DFT results

r2SCAN predicts that one S atom captured by the Ta monovacancy in TaN (tantalum nitride) (P-6m2) (remark: not checked against measurements; the small cell strains the interstitial, raising its energy) has a log₁₀ c$_{v}$ for 50% S trapping at 100 °C (c$_{v}$ in vacancies per host atom) of -54.5, a log₁₀ c$_{v}$ for 50% S trapping at 400 °C (c$_{v}$ in vacancies per host atom) of -30.6 and a log₁₀ c$_{v}$ for 50% S trapping at 800 °C (c$_{v}$ in vacancies per host atom) of -19.6.